Calculated properties

Formula & Symmetry & Case & Functional & Result \\
\hline
CaIrP & - & (100) film, about 8 Å thick (on the ordered crystal's own axes), with La for the outermost Ca & DFT-r2SCAN & N(E) within ~0.2 eV of E_F 0.564 states/eV per atom \\
BaCaZnTe₃ & #63 & - & DFT-HSE06 & lattice parameter along the a axis 4.524 Å; b-axis length 15.07 Å; lattice parameter c 11.88 Å \\